First-principles data

Y₃HgTe₂ (Immm, No. 71) was studied in r2SCAN+rVV10, where its particle elongation (Gibbs–Wulff construction) equals 1.02, its equilibrium crystal shape (ECS) flatness equals 1.03, its Wulff area ratio A_{hkl}/A_total for the dominant form equals 49 %, its area-weighted mean surface energy from the Wulff construction equals 0.803 J/m², its energy of formation for a particle 5 nanometres in size equals -1.055 eV per atom and its sphericity (Wulff construction) equals 0.85. The (111) surface of Mn3Ni20P6 (Fm-3m) (slab: large) was studied in RPBE, where its DFT (RPBE) adsorption energy for O* equals 0.04 eV. Within r²SCAN, ScNi4Ge2 (P42/mnm) is found to have a ΔEf of -0.5 eV per atom. Within r²SCAN, interstitial F (Fᵢ) in zircon-type ZrSiO₄ is found to have a F binding energy (one added atom) of -1.22 eV, a partial atomic volume of a single added F atom of 3.5 Å^3 and a net spin moment change of the simulation cell after inserting one fluorine atom of 1 μ_B. the 211 MAX phase Hf₂AlC(202̄1) surface was studied in r²SCAN, where its surface energy σ equals 2.1 J/m². Within r2SCAN+rVV10, LiVP₄O₁₂·6H₂O (C2/c, No. 15) is found to have a calculated electronic band gap of 1.9 eV. Within HSE, double perovskite Pb₂MgTeO₆ (Fm3̄m, No. 225) is found to have a calculated minimum direct band gap of 4.22 eV, a mass density of 8.67 g cm⁻³ and an energy above the convex hull of competing phases of 25 meV/atom. Co incorporated on the Si sublattice (CoSi) in pyrochlore-type scandium pyrosilicate was studied in the study of a defect (r2SCAN, against HSE06's band edges), where its E_form (mid-gap Fermi level, growth conditions favoring the defect) equals -0.01 eV. Within r²SCAN, Sr₂NiTaO₆ (I4/m, No. 87) is found to have a bulk modulus of 168 GPa. Within r²SCAN, Hf₂PdSb₃ (P4̄m2, No. 115) is found to have a ΔEf of -0.5 eV per atom. 2H-LiNbS2 (P63/mmc) was studied in r²SCAN, where its shear modulus μ equals 62 GPa and its Young modulus equals 149 GPa. The (001) surface of Tl3Mo15Se19 (P21/m) (slab: large) was studied in RPBE, where its DFT (RPBE) adsorption energy for H* equals -0.01 eV.